First-principles data

Nb4Pd3P8 (P-4m2), at 9 GPa
functional: PBEsol
density of electronic states g(E) within roughly 0.4 eV on either side of the Fermi level: 0.403 states/eV per atom

NiB (Cmcm)
functional: LDA
density of electronic states g(E) within roughly 0.2 eV on either side of the Fermi level: 0.273 states/eV per atom
average v_F: 4.923 10⁵ m/s

S4 Sn1 Zr1 (P-3m1)
functional: PBE
electron effective mass: 0.48 m_e

Li3 Ni2 O6 Sb1 (C2/c), ε_biax = +1.5% in the (100) plane
functional: PBE
magnetization M: 0.33 μB/atom

As3 Ga3 In1 Sb1 (Cm), uniaxial [001] strain of +4.5%, laterally clamped
functional: PBEsol
strain energy per atom: 16.28 meV atom⁻¹
uniaxial stress (+ tensile, − compressive): 4.436 GPa

Ge1 O6 Ti1 Zn2 (R3)
functional: PBE+U
remark: doubtful
hole effective mass (harmonic mean over directions): 1.343 m_e

Cd3 Se2 Te1 (Cmc21), uniaxial [100] strain of -3.6%, laterally clamped
functional: PET-OMAD-S+D3(BJ) (machine-learned potential)
lowest zone-center optical phonon frequency (negative if imaginary): 20.86 cm-1

LuNaSSe (I41md), on the lattice of LuAgSSe
functional: r2SCAN
mean NN distance: 2.712 Å
mean bond length between the Na site and its 5 nearest neighbours: 2.797 Å

In2 O5 Zn2 (P63/mmc), ε_biax = +3% in the (0001) plane
functional: PBEsol+D3
strain energy per atom: 19.31 meV atom⁻¹
mean biaxial stress (tension positive): 7.564 GPa

H2 Na5 P6 Sb5 (Cm)
functional: PBEsol+D3(BJ)
hole effective mass (harmonic mean over directions): 0.704 m_e

In2GaAlO4 (P-3m1)
functional: PBEsol
formation energy per atom: -1.87 eV per atom

Y3NbO7 (Cmmm), on the lattice of La3NbO7
functional: PBE
calculated minimum direct energy gap: 2.791 eV

Mo1 Re1 Te4 (P-6m2), at p = 3 GPa
functional: rev-vdW-DF2
remark: doubtful
largest local magnetic moment (spin contribution): 0.081 μB

IrPdNi2Si4 (Pm)
functional: PET-OMat-S (machine-learned potential)
G_VRH: 73.54 GPa
Young's modulus (Voigt–Reuss–Hill average): 192.8 GPa

Ge1 Hf1 O8 Si2 (Pmmm), at p = 20 GPa
functional: HSE06@PBE
calculated energy band gap: 3.90 eV

Hf2 Nb1 O8 Zr1 (R3m)
functional: MACE-MPA-0 (machine-learned potential)
volume: 10.9 A^3/atom